The (101) surface of HfTi2Pt4Sb4 (space group I-42m) (ending in Pt over Sb, from the bulk band edges) was studied in HSE06, where its ionization potential equals 4.96 eV.

The (001) surface of alpha-nickel(II) molybdate (2 O termination above Ni, 2 O (out of 3 O) and 2 Mo, from the bulk band edges) was studied in HSE06, where its ionization potential equals 8.17 eV.

Within HSE06, the (11-20) surface of nickel(II) stannate (NiSnO3) (space group R3c, #161) (O termination above 2 O, from the bulk band edges) is found to have an ionization potential of 8.26 eV.

Within r2SCAN, the (311) surface of Cu2ZnO4 (space group Fd-3m) (ending in Cu over 3 O, from the bulk band edges) is found to have an ionization potential of 6.29 eV.